Calculated properties

crystal & symmetry & method & result \\
\hline
BaSnS2 & Pm & PBEsol & hole effective mass (harmonic mean over directions) 0.285 m0; Voigt–Reuss–Hill shear modulus 22.35 GPa; Hill-averaged Young's modulus 56.92 GPa; ν_H 0.273; v_L (polycrystal) 3.823 km/s \\
LiScI₄ & P2/m, #10 & PET-OMAD-S+D3(BJ) (machine-learned potential) & E_f -1.59 eV per atom \\
SrCuGe & P63/mmc & BEEF-vdW & N(E) within ~0.2 eV of E_F 0.862 states/eV per atom \\
HfSnGe₂O₈ & Cmm2, #35 & LDA & hole effective mass (harmonic mean over directions) 1.636 m0 \\